Computed values

r2SCAN+rVV10 on rev-vdW-DF2 geometries gives an ordered monolayer of the phosphonic acid C18H39O3P (R-PO(OH)2 → RPO3H* + ½ H2, R = octadecyl) on bare Cu(111) surface (coverage 4.55 molecules nm⁻², 1 per surface cell) (remark: this kind of calculation missed its lab check; such changes were mostly too negative) a work function shift ΔΦ on coating of -1.05 eV.